Computed values

Task: estimate the r2SCAN result for a (101)-oriented surface of silver niobium oxide (AgNbO3) (space group No. 12).
Answer: surface energy 0.61 J/m2

Task: estimate the r2SCAN result for thulium yttrium sulfide (Tm6YS8) (space group No. 225).
Answer: volume 21.1 Å³/atom